[DFT-HSE06] monoclinic HfO2 (P21/c), Nb on Hf's site next to Zr on Hf's site, charge -1, spin 1, about C1 symmetry, nucleus: Hf with 7 O at 2.06 to 2.25 Å, 3.39 Å from the atom with the most spin (remark: hardly checked against measurements for such a metal; the isotropic part lacks core polarization): ¹⁷⁷Hf HFC principal value Aii (lowest in magnitude) = 5.82 MHz, principal component of A(¹⁷⁷Hf) with the second-largest magnitude = 6.24 MHz, ¹⁷⁷Hf principal hyperfine coupling constant (largest in magnitude) = 6.37 MHz
[r²SCAN with a full core hole] amorphous In2O3, O atom (neighbours In at 2.10 Å (which has 5 O), In at 2.15 Å (5 O), In at 2.17 Å (6 O), In at 2.18 Å (6 O)), defect-free, quenched sample 6, 1 eV broadening, energy scale calibrated to ZnO's measured peak (remark: such values missed their lab check; a learned potential made the glass): O K-edge XANES onset energy at σ = 0.25 Mb = 531.86 eV, center of mass of the O K-edge XAS spectrum between 528 and 548 eV = 538.61 eV, O K-edge NEXAFS peak position (1st of 4) = 533.4 eV, O K-edge NEXAFS peak energy (2nd peak out of 4) = 538.7 eV, energy of the 3rd of 4 peaks in the O K-edge XAS spectrum = 540.8 eV, O K-edge NEXAFS peak position (4th of 4) = 546.3 eV
[RPBE//r²SCAN+rVV10] Si0.5Ge0.5(100)-(2×1), with one H on each dimer atom, etch step (*Ge)(*GeH)(*Si)SiH + H2O2(g) → (*GeH)(*Si)SiH(OH) + *Ge(OH) (H2O2 breaking the Si-Ge back bond), at the Si that starts bonded to H at 1.49, Si at 2.36, Ge at 2.40 and Ge at 2.45 Å, whose 2.40 Å bond breaks, 1.22 nm² cell (remark: not checked against measurements; one random arrangement of the alloy): energy of the product state with respect to the non-interacting reactants = -2.79 eV
[r²SCAN on HSE06 geometries] zinc-blende GaP, Cd_Ga-Mg_Ga associate, charge -1, spin 1/2, about Cs symmetry, nucleus: P with 4 Ga at 2.35 to 2.37 Å, 3.75 Å from the atom with the most spin, mean of 2 alike (remark: the isotropic part lacks core polarization): ³¹P Fermi contact hyperfine constant = 12.8 MHz, b(³¹P) (A∥ = a + 2b) = 8.61 MHz
[harmonic transition-state theory on RPBE//rev-vdW-DF2] H stripping from AlH3(N(CH3)3)* to AlH2(N(CH3)3)* + H* on Rh(111) precovered with 11.9 Al per nm², in-plane cell area 1.01 nm² (remark: the barrier may be too high, as the path starts above the reactants' lowest state; the surface itself rearranges; the layer rearranges into a higher form than its reference, and a lower one may exist; the search may have missed a lower arrangement of the layer; may be too fast, as any rise to the separated fragments isn't counted): log10 kf(200 °C) in s⁻¹ = 4.7, log10 kf(300 °C) in s⁻¹ = 6.2, log10 kf(400 °C) in s⁻¹ = 7.2, log₁₀ of the surface reaction probability per collision from the gas phase at 300 °C = -4.1
[r²SCAN on r²SCAN+rVV10 geometries] α-cristobalite SiO2(101) surface with 4.9 single silanol groups per nm², adsorbed product of the step O-Ru(C5H5)* + H2O + H2O → O-Ru(OH)* + CpH + H2O (earlier: RuCp2 binds at O-H and loses Cp as CpH), adsorption density 0.61 nm⁻² (remark: the product may have lower forms): adsorbate-induced VL shift vs. the surface before adsorption = -0.05 eV
[DFT-HSE06] cubic MgZn7Se8 (F-43m), Sn_Mg, alloy with ordered site occupancies (remark: the host's gap may be too narrow): (+2/+1) defect level above the top of the valence band = 1.43 eV, (+2/+1) defect level below the bottom of the conduction band = 1.06 eV, (+1/0) defect level above the top of the valence band = 1.76 eV, (+1/0) defect level below the bottom of the conduction band = 0.73 eV
[HSE06 on r²SCAN geometries] InGaZnO4 in the amorphous phase, H atom (neighbours Zn at 1.61 Å (which has 2 O), Zn at 2.00 Å (4 O); nearest O at 2.47 and 2.80 Å) at an O vacancy with one H 2.2 Å away (charge -1; as H on metal; the missing O was bonded to 1 Ga and 2 Zn; the metals nearest to the vacant site are Zn at 1.6 Å, Ga at 1.7 Å, Zn at 1.7 Å, Zn at 2.7 Å and Zn at 3.3 Å) (remark: such values missed their lab check, which had only other elements; a learned potential made the glass; it may ionize in a larger cell; metals trap two of the electrons, and in HSE06 such forms are almost never as stable as charge +1): C_Q(²H) = 0.069 MHz, EFG asymmetry parameter η = 0.07
[PBEsol + non-self-consistent spin-orbit coupling on rescaled r²SCAN geometries] tetragonal NbP (I4_1md), self-supporting film (orientation (100), thickness 0.67 nm), slab of 4 atomic layers, ordered H adlayer (2.6 atoms/nm²) on the top surface, 300 K, transport along [010] (remark: not checked against measurements): G_ball/W = 3.75 G₀/nm, specific ballistic conductance Gb/A = 0.437 ×10¹⁵ S/m², ratio of ballistic conductance per cross-sectional area to that of the bulk = 7.51, electrical conductivity normalized to the bulk value for the same constant relaxation time = 3.75, G_bal/G_bal,clean along the same crystal direction = 0.921
[LAK ΔSCF on r²SCAN geometries] amorphous InGaO_x (In/Ga = 1/2), Ga atom (with a share of the trapped electrons; neighbours O at 1.88, 1.96 and 2.00 Å; nearest metal In at 2.77 Å; 1.57 Å from the defect) at an O vacancy holding one H (charge -1; as H on metal; the missing O was bonded to 3 Ga; nearest metals Ga at 1.6 Å, In at 2.2 Å, Ga at 2.3 Å, Ga at 2.9 Å and Ga at 3.4 Å) (remark: not checked against measurements; a learned potential made the glass; metals trap two of the electrons, and in HSE06 such forms are almost never as stable as charge +1; without the cell's charged background, about 0.2 eV higher per unit of positive charge): Ga 2p BE shift vs. mean Ga BE of the defect-free film = -0.69 eV
[DD-PBE0 on HSE06 geometries] h-BN (P63/mmc), B on N's site next to Si on B's site, at the measured lattice, charge 0, spin 1/2, about Cs symmetry, nucleus: N with 3 B at 1.43 to 1.46 Å, 2.73 Å from the atom with the most spin, mean of 2 alike: isotropic ¹⁴N hfcc = -0.06 MHz, axial part b of the ¹⁴N hyperfine interaction (A∥ = a_iso + 2b) = 0.82 MHz, e²Qq/h (¹⁴N) = 0.48 MHz, net spin within the atom's Voronoi cell = 0.015 electrons
[HISS] interstitial O near the interface of Al2O3 on Ga-terminated GaAs(001), 2.4 Å into the GaAs from interface 2, the lower cation-terminated (001) face of GaAs against Al2O3, bonded to 1 As + 1 Ga at charge 0, bonded to 4 Ga at charge -2, Fermi level at the VBM of GaAs, against O2 molecules (remark: one site in one model; its depth differs with its charge; not checked against measurements): formation energy of the -1 charge state = 1.75 eV, formation energy of the -2 charge state = 2.02 eV